| formula | symmetry | case | functional | remark | result |
|---|---|---|---|---|---|
| Si2Cl6 adsorbed on fluorinated wurtzite ZnO(10-10), with 11.9 F per nm² | - | coverage 0.75 per nm², intact | RPBE-D3//r2SCAN+rVV10 | not checked against measurements; the surface is metastable, as it has a lower form; at best metastable, as a reacted form is lower in r2SCAN+rVV10 | binding energy to the surface (negative if bound) -0.49 eV |
| monoclinic (P21/c) Hf0.5Zr0.5O2 with Zn on 9.38% of the cation sites and compensating vacancies on 4.69% of the O sites | - | stress-free, one quasi-random Zr15Hf14Zn3O61 cell | LDA | not checked against measurements | mean electronic dielectric constant 4.99 |
| CH3C(CH3)N/CoSi(100) with mixed Co/Si termination | - | - | rev-vdW-DF2 | - | net QTAIM charge on the adsorbate -0.72 e; Δφ on adsorption at 1.17 nm² per adsorbate -0.76 eV; largest harmonic frequency of the adsorbed species 3029 cm⁻¹ |
| amorphous-phase HfO2 | - | reaction Hf-O + HBr → Hf-Br + H-O of one molecule with one Hf-O bond, a single bond of length 2.17 Å selected for low TS energy, target Hf bound to 7 O, departing O bound to 4 Hf at 101°, 106° and 130° from the bond | r2SCAN+rVV10 | a learned potential made the glass; the molecule splits at another bond first; the attacked bond doesn't fully break | calculated Γ-point band gap of the product supercell 3.42 eV |
| amorphous Zn2SiO4 | - | reaction Si-O + H2O → Si-OH + H-O of one molecule with one Si-O bond, at one 1.6 Å bond picked for a low transition state, with the attacked Si bonded to 4 O, and the leaving O to 1 Si and 1 Zn at an angle of 109° to the bond, with the molecule beside it, before it reacts | r2SCAN+rVV10 | a learned potential made the glass; other bonds change too | Bader charge on the attacked Si atom 3.23 e; Bader effective charge of the departing O atom -1.50 e; q_Bader(O of the molecule) -1.32 e; Bader charge on the transferred H atom 0.67 e |
| TaP | I41md | free-standing 1.14 nm thick (001) film, 8 atomic layers, unlike faces with the top one Ta-terminated, 300 K, current along the more conductive in-plane <100> axis, by projection on atomic spheres | r2SCAN | magnetic here, unlike the bulk, perhaps spuriously; functionals differ widely on its moments | fraction of the ballistic conductance carried by layer 7 from the top (Ta) 15.8 %; fraction of the ballistic conductance carried by layer 8 from the top (P) 9.4 % |
| monoclinic P21/c ZrO2 with 6.25% cation-site Be doping and 3.12% of O sites vacant for charge compensation | - | fully relaxed Zr30Be2O62 supercell, one special quasi-random structure | HSE06 | not checked against measurements | shortest pseudocubic lattice parameter 5.158 Å; intermediate-length cell edge in the pseudocubic setting 5.165 Å; length of the longest pseudocubic cell edge 5.337 Å |
| m-zirconium dioxide | - | vacancy on the O sublattice, O site with CN = 3, q = +2, defect conc. 1E20/cm3, excl. free-carrier scattering | PBEsol (partly with r2SCAN force constants) + T-matrix and Boltzmann transport | the same calculation in r2SCAN missed its lab check on dopants that give free carriers; the defect's scattering is probably a little low; the host's anharmonic force constants fit less well than usual; a lower structure may have been missed; this charge state may not be the stable one | ⟨τ_ph-def⁻¹⟩ at 1.5 THz 2.7 ns⁻¹; ⟨τ_ph-def⁻¹⟩ at 2 THz 8.7 ns⁻¹; ⟨τ_ph-def⁻¹⟩ at 3 THz 66 ns⁻¹; ⟨τ_ph-def⁻¹⟩ at 4 THz 120 ns⁻¹; ⟨τ_ph-def⁻¹⟩ at 6 THz 130 ns⁻¹; ⟨τ_ph-def⁻¹⟩ at 8 THz 150 ns⁻¹ |
| GaP | F-43m | in tension along [110], other stresses relaxed | r2SCAN | - | length of the most stretched Ga–P bond at 0% tensile strain 2.361 Å; length of the most stretched Ga–P bond at 1% tensile strain 2.369 Å; length of the most stretched Ga–P bond at 2.5% tensile strain 2.382 Å; length of the most stretched Ga–P bond at 5% tensile strain 2.406 Å; length of the most stretched Ga–P bond at 7.5% tensile strain 2.431 Å; length of the most stretched Ga–P bond at 10% tensile strain 2.459 Å |
| θ-Al2O3 | C2/m | vacancy of O, charge -1, spin 1/2, on the O site with 3 Al at a mean 1.79 Å, about Cs symmetry | r2SCAN on HSE06 geometries | - | total spin population on the Al atoms 0.69 electrons; total spin population on the O atoms 0.32 electrons |
| ferroelectric LiTaO3 | R3c | interstitial Ru | G0W0 from r2SCAN + r2SCAN relaxation energies | a lower state may be missing; less sure for a partly filled d or f shell; the host's gap is unsure; not converged with the cell's size; not checked against measurements | ε(+3/+2) − E_v 2.89 eV |
| C | Fd-3m | interstitial Zn, neutral | PBEsol | from a small supercell, whose images affect the defect strongly | d(Zn–C) for the 5th nearest C atom 1.91 Å; Zn–C stretching force constant for the 5th nearest C atom 11.0 eV/Å² |
| molybdenum disilicide (MoSi2) | I4/mmm | freestanding (110) thin film (t = 0.45 nm), number of atomic layers N = 2 | r2SCAN | this method missed its lab check on elements' work functions | work function 4.13 eV |
| pristine TiN (100) facet | - | F atom (bonded to Ti of the surface; one of 2 alike) of reacted F2 (split into 2 × F (on Ti)), adsorbed at a surface density of 0.86 × 10¹⁴ per cm² | PBEsol ΔSCF on r2SCAN+rVV10 geometries | not checked against measurements; other products may be lower | F 1s core-level shift vs. F-bonded F in gaseous F2 (adsorbate-free surface work function added to the binding energy) -10.10 eV |
| the gas-phase reaction HfPh(NMe2)3 → Hf(NMe2)3 + Ph | - | - | a collision-limit estimate on r2SCAN-D4//PBE0-D3(BJ) | not checked against measurements | log10 of an upper bound on the high-pressure rate constant in s⁻¹ at 200 °C -19.6; log10 of an upper bound on the high-pressure rate constant in s⁻¹ at 300 °C -12.8; log10 of an upper bound on the high-pressure rate constant in s⁻¹ at 400 °C -8.0 |
| bare non-crystalline InGaZnO4 | - | surface Zn atom (bonded to 3 O, and to C and Zn of the adsorbate; 1.4 Å below the adsorbate-free surface's top heavy atom) beside intact adsorbed ZnEt2, adsorbed at a surface density of 0.86 × 10¹⁴ per cm² | PBEsol ΔSCF on r2SCAN+rVV10 geometries | its lab check passed, but had no case like this; one small patch, and a learned potential made the glass; at best metastable, as a reacted form is lower | Zn 2p3/2 BE shift from the substrate signal 0.25 eV |
| fluorosilicate glass (SiOF) with 7% F (modelled as Si36F8O68) | - | one NH3 molecule | transition-state theory on r2SCAN on r2SCAN+rVV10 geometries | not checked against measurements; the glass is a bond-switching model; uncertain by an order of magnitude or more; a real film may be far more permeable; in some cells a lower path may be missing | decadic logarithm of the gas permeability coefficient in mol/(m s Pa), low-concentration limit, 200 °C, median of 5 model cells -21.5; decadic logarithm of the gas permeability coefficient in mol/(m s Pa), low-concentration limit, 400 °C, median of 5 model cells -19.7; decadic logarithm of the gas permeability coefficient in mol/(m s Pa), low-concentration limit, 900 °C, median of 5 model cells -17.8 |
| deprotonation of aqueous [In(C3H4N2)(H2O)5]³⁺ to give [In(C3H4N2)(OH)(H2O)4]²⁺ and H⁺ | - | ligand, in any protonation state: imidazole | r2SCAN-D4/SMD//B3LYP-D4 with no outer waters and a literature proton hydration energy | the same calculation in ωB97M-V/SMD missed its lab check; the method's mean absolute error on like measurements is 4.0 log units | pK_a at 25 °C 0.1 |
| hydrogen impurity at the (11-22)[1-100] symmetric tilt boundary in hexagonal close-packed ruthenium | - | 1 solute atom per 0.95 nm² | r2SCAN | only its sign was checked against measurements; the host has moments that may be an artifact | Rice-Wang strengthening energy per solute atom (positive = strengthening, negative = embrittling), solute in its most stable site on either fracture surface -0.91 eV; ΔW_sep (solute at its lowest-energy fracture-surface site) -0.15 J/m2 |
| gaseous Mo(C2H4) | - | name: (ethylene)molybdenum | PBE0-D3(BJ)//ωB97X-D3(BJ) | not checked against measurements; a ground state's spin is unsure | EA_ad 0.41 eV; vertical detachment energy of the anion 0.39 eV |
| amorphous phase of In-Ga-Zn-O with 2:2:1 cation stoichiometry | - | In atom (bonded to 5 O at 2.06 to 2.24 Å), pristine structure from quench run 2 | HSE06 on r2SCAN geometries | such values missed their lab check, which had only other elements; a learned potential made the glass | QCC C_Q for In-115 253 MHz |
| the gas-phase dissociation GeCpMe3 → GeMe3 + Cp | - | - | PBE0-D3(BJ)//ωB97X-D3(BJ) | not checked against measurements | BDE(0 K) 2.70 eV |
| gas-phase reaction BMe2(NEt2) → BHMe2 + EtN=CHMe | - | - | CCSD(T)//PBE0-D3(BJ) | not checked against measurements | reaction enthalpy at 298 K 209.4 kJ/mol |
| NO adsorbed on F-terminated Si(100)-(2×1) with one F per dimer atom | - | coverage 0.85 per nm², reacted: its N on 2 Si, its O on 1 Si, inserted into a surface bond, and in the surface 2 Si-Si bonds opened | HSE06-D3//r2SCAN+rVV10 | not checked against measurements; other products may be lower | reactive adsorption energy from the gas (negative if exothermic) -1.76 eV |